- SiO₂ layer on the 4H-SiC(112̄0) surface, C atom (bonded to 1 C at 1.58 Å and 3 Si at 1.89 to 1.96 Å; 1.7 Å from the defect's centre; 3.7 Å into the 4H-SiC from the interface) at a Si vacancy (charge -1; spin moment 1 μB; 2.2 Å into the 4H-SiC from the interface) in a stack: HSE06 (remark: one small model of the interface; includes a wider rearrangement of the stack; atoms move off their sites) ground-state intrinsic atomic orbital charge q_IAO of C -0.75 e